Computed values

Task: estimate the r²SCAN result for a Cu-for-Al substitution in rhombohedral perovskite LAO (spin-polarized, total moment 1 μB at charge state -1 and 0 μB at charge state -2) (remark: from an extrapolated curve; such barriers missed their lab check, and real ones can be far lower).
Answer: classical hole capture barrier at charge -2 from the configuration coordinate diagram 1.38 eV

Task: estimate the LAK on r²SCAN geometries result for a Zn atom (bonded to 4 O; 3.85 Å from the defect) at an O vacancy holding one H (charge +1; as H on metal; the missing O was bonded to 2 In and 1 Zn; nearest metals In at 2.0 Å, Zn at 2.1 Å, In at 2.1 Å, Zn at 2.9 Å and Ga at 3.6 Å) in amorphous In-Ga-Zn-O (In:Ga:Zn = 2:1:2) (remark: such values missed their lab check; a learned potential made the glass).
Answer: ⁶⁷Zn quadrupolar coupling constant C_Q -18.5 MHz

Task: estimate the r²SCAN+rVV10 result for an MFM capacitor at 0 V (ferroelectric: Pca21 Hf0.5Zr0.5O2 (111), both electrodes: Ir (111)) (6 cation planes thick, ordered alloy, fcc Ir strained to fit the film, abrupt single-domain model, polarization counted from cubic fluorite, polarized from bottom to top, with one O vacancy just above cation plane 5 from the bottom (by its place in the cubic fluorite), on a site that is fourfold in the bulk, one per 45 Å², neutral cell) (remark: not checked against measurements).
Answer: uncorrected vacancy formation energy referenced to O2 at 0 K 5.76 eV, electron donation from the defect to the bottom electrode (BE) atoms by Bader partitioning 0.15 and defect-induced change in total Bader electron population of the top electrode's host atoms 0.50

Task: estimate the HSE06 result for a Rh-for-Sn substitution in rutile stannic oxide (spin-polarized, total moment 1 μB at charge state 0 and 0 μB at charge state -1).
Answer: acceptor ionization energy (−/0) 2.19 eV and (−/0) acceptor level below the conduction band 0.67 eV

Task: estimate the r²SCAN result for In diffusion along the coincidence-site-lattice interface between Rh(111) and Al-terminated α-Al2O3(0001) (lattices matched 3:1 by surface cells, in-plane rotation 30°, Al2O3 lattice strained to fit by -2.2% and -2.2%) (remark: this method missed its lab check; an idealized interface; the cell's two interfaces act on each other across the thin layer).
Answer: Em of the substitutional In–Rh vacancy pair along [-101] 1.82 eV and Em of the substitutional In–Rh vacancy pair along [1-21] 1.82 eV

Q: What does PBEsol on HSE06 geometries give for Hf on Ge's site next to Hf on Ge's site in alpha-quartz GeO2 (P3121) (charge +1, spin 1/2, about C1 symmetry, nucleus: Ge with 4 O at 1.72 to 1.75 Å, 3.68 Å from the atom with the most spin) (remark: a lower, rearranged state exists; the isotropic part lacks core polarization)?
A: The isotropic component of the germanium-73 hyperfine tensor is 3.75 MHz and the uniaxial part (A∥ − A_iso)/2 of the Ge-73 hyperfine tensor is -0.10 MHz.

Task: estimate the GGA-PBEsol result for a single hafnium adatom at an A-type step, with its square microfacet, on Pd(111) (remark: the same calculation in r2SCAN+rVV10 missed its lab check on metal adatoms; one such structure, met by chance).
Answer: adsorption energy from the free atom, once it has entered or rearranged the surface -10.095 eV

Q: What does r²SCAN+rVV10 give for free-standing graphene with a divacancy and a single Ar atom (activated complex for permeation) (remark: bonds of the sheet break open; the top is a crossing of two spin states, not a saddle; the spin crossing may be too high)?
A: The host-sheet strain energy E_strain is 3.68 eV and the total spin magnetic moment is 2 Bohr magnetons.